DFT results

Formula & Symmetry & System & Theory & Energy relative to the unstrained cell [meV/atom] & Mean in-plane stress, positive in tension [GPa] \\
\hline
tetragonal zinc gallium aluminum sulfide (ZnGaAlS$_{4}$) & No. 82 & +2.4% (001) biaxial strain & MACE-MPA-0 (machine-learned potential) & 4.103 & 1.238 \\
ZnS & P3m1 & -2% biaxial strain in the (10-10) plane & PET-OMAD-S (machine-learned potential) & 6.583 & -2.771 \\
orthorhombic magnesium manganese oxide (Mg$_{3}$MnO$_{4}$) & No. 47 & -0.8% (010) biaxial strain & rigid-ion Morse (force field) & 1.263 & -2.607 \\
cubic TiS2 & Fd-3m & -2% biaxial strain in the (110) plane & r2SCAN & 6.541 & -2.500 \\